DFT results

Within HSE06, a neutral vacancy on the Fe sublattice in BaFe₂C₂ in I4/mmm, tetragonal (25-atom cell) is found to have a density of states within about 0.4 eV of the Fermi energy of 0.301 states/eV per atom.
Within HSE06, Pb-site Pd in PbO₂ in Pnma, orthorhombic (1 in 8) (remark: doubtful: the average over energy may be far from the value at the Fermi level itself, and can even change the other way) is found to have a density of states within about 0.4 eV of the Fermi energy of 0.011 states/eV per atom.